{"formula": "LaCuNiGe2 (100)", "sg": "P4/nmm", "case": "8.4 Å thick film", "xc": "vdW-DF2", "work function [eV]": 4.21}
{"formula": "Ag3Zn3Al2 (010)", "sg": "C2/m", "case": "4.6 Å thick film", "xc": "r2SCAN meta-GGA", "work function [eV]": 4.41}